DFT results

According to r2SCAN+rVV10, Al$_5$Mg$_3$BiTe$_9$ (P1) has a modulus of rigidity of 17 GPa and an E-modulus of 44 GPa.
According to r2SCAN+rVV10, Zr6AuBi2 (P-62m) has a modulus of rigidity of 58 GPa and an E-modulus of 149 GPa.
According to DFT-r2SCAN, Ta19Nb4Pb2 (P4/mmm) has a modulus of rigidity of 48 GPa and an E-modulus of 132 GPa.
At the r2SCAN+rVV10 level, AlCa$_3$NaAs$_2$Se$_2$ (P2/m) shows a modulus of rigidity of 33 GPa and an E-modulus of 81 GPa.
At the DFT-PBEsol level, Pt$_6$Rh$_{29}$Ta$_5$ (P$\bar{6}$m2) shows a modulus of rigidity of 140 GPa and an E-modulus of 361 GPa.
At the DFT-r2SCAN level, Ru$_3$W (P6$_3$/mmc) shows a modulus of rigidity of 176 GPa and an E-modulus of 449 GPa.
According to DFT-PBEsol, Sc$_6$BaTe$_8$ (P2/m) has a modulus of rigidity of 23 GPa and an E-modulus of 59 GPa.
At the DFT-r2SCAN level, RuIr2 (P63/mmc) shows a modulus of rigidity of 154 GPa and an E-modulus of 406 GPa.
At the r2SCAN+U level, BaBi4Ti4O15 (Cmc21) shows a modulus of rigidity of 49 GPa and an E-modulus of 122 GPa.
According to DFT-r2SCAN, Ru$_2$LaSi$_2$ (I4/mmm) has a modulus of rigidity of 79 GPa and an E-modulus of 197 GPa.
At the DFT-PBEsol level, GaCoSc (Pnma) shows a modulus of rigidity of 42 GPa and an E-modulus of 114 GPa.
At the r2SCAN+U level, MnNiGe$_2$O$_6$ (R$\bar{3}$) shows a modulus of rigidity of 85 GPa and an E-modulus of 223 GPa.
According to r2SCAN+rVV10, InMg$_2$AgS$_4$ (I$\bar{4}$2m) has a modulus of rigidity of 17 GPa and an E-modulus of 46 GPa.
At the DFT-r2SCAN level, Ga4As2O9 (Pmc21) shows a modulus of rigidity of 60 GPa and an E-modulus of 154 GPa.
According to r2SCAN+rVV10, Zr$_3$Y$_2$CsN$_6$ (P$\bar{3}$m1) has a modulus of rigidity of 94 GPa and an E-modulus of 235 GPa.
According to DFT-r2SCAN, WP8O14 (R-3m) has a modulus of rigidity of 39 GPa and an E-modulus of 88 GPa.
According to r2SCAN+U+rVV10, Ni$_8$O$_9$ (R$\bar{3}$m) has a modulus of rigidity of 101 GPa and an E-modulus of 262 GPa.
At the r2SCAN+U level, nickel metavanadate (C2/m) shows a modulus of rigidity of 40 GPa and an E-modulus of 100 GPa.
According to DFT-r2SCAN, Sn$_5$Cu$_2$Pt$_3$Hf$_3$Sc$_2$ (C2) has a modulus of rigidity of 68 GPa and an E-modulus of 172 GPa.
At the r2SCAN+rVV10 level, Mo$_3$NaTe$_3$ (P6$_3$/m) shows a modulus of rigidity of 23 GPa and an E-modulus of 57 GPa.
At the DFT-r2SCAN level, Ta$_5$Ba$_2$O$_9$ (P4/mmm) shows a modulus of rigidity of 126 GPa and an E-modulus of 315 GPa.
At the r2SCAN+rVV10 level, thulium(III) iodide (Cmcm) shows a modulus of rigidity of 8 GPa and an E-modulus of 21 GPa.
According to DFT-r2SCAN, Ga$_2$Sr$_5$Ge (I4/mcm) has a modulus of rigidity of 15 GPa and an E-modulus of 39 GPa.
According to DFT-r2SCAN, TiHf$_4$Sc$_2$RbN$_8$ (R$\bar{3}$m) has a modulus of rigidity of 126 GPa and an E-modulus of 312 GPa.